Simulation summary

According to DFT (PBEsol), the (0001) surface of InC [P63/mmc] (12.5 Å film) has an electron work function of 4.44 eV. At the hybrid DFT (HSE06) level, a (10-10)-oriented slab of YAuSn (about 8 Å thick) (remark: doubtful: this k-mesh is coarse for a metal) shows an electron work function of 4.38 eV. According to DFT (PBEsol), the (11-20) surface of FeSb [P63/mmc] (8.0 Å film) has an electron work function of 4.34 eV. According to DFT (r2SCAN), a (001) slab of beta-SbO2 [C2/c, #15] (14.3 Å film) has an electron work function of 6.66 eV. According to AM05, the (010) surface of CoNiAlAs [Pmc21] (11.4 Å film) has an electron work function of 4.12 eV. At the DFT (PBE) level, a (001)-oriented slab of In (about 12 Å thick, with Sc for the outermost In) shows an electron work function of 3.14 eV. According to r²SCAN+rVV10, a (11-20) slab of Ta2BP [R-3m, #166] (5.0 Å film) has an electron work function of 4.60 eV. At the DFT (PBEsol) level, a (001) slab of HfTa2C3 [Cmcm, #63] (6.7 Å film) shows an electron work function of 3.40 eV. According to PW91, a (110) slab of TiRuNiGa [P4mm, #99] (6.5 Å film) has an electron work function of 4.37 eV. At the DFT-LDA level, a (100)-oriented slab of Cu3Sb (about 9 Å thick) shows an electron work function of 4.57 eV. According to DFT (PBEsol), a (001) slab of TiGeSi [C2/c, #15] (6.5 Å film) has an electron work function of 4.01 eV. According to DFT (PBEsol), a (11-20)-oriented slab of TaNbC (about 9 Å thick, with V for the outermost Ta) has an electron work function of 3.56 eV. At the DFT (PBE) level, a (0001) slab of NaMo3Se3 [P63/m, #176] (11.3 Å film) shows an electron work function of 4.53 eV. At the DFT-LDA level, a (001) slab of B1 ZrN (11.4 Å film) shows an electron work function of 2.71 eV. As measured, ZrN (Fm-3m) has a work function of 3.9 eV. At the DFT (PBE) level, a sheet of FeCl2 [R-3m] (3 layers) shows an electron work function of 5.38 eV. According to DFT (PBEsol), a (001) slab of ScGe [Cmcm, #63] (11.2 Å film) has an electron work function of 3.74 eV.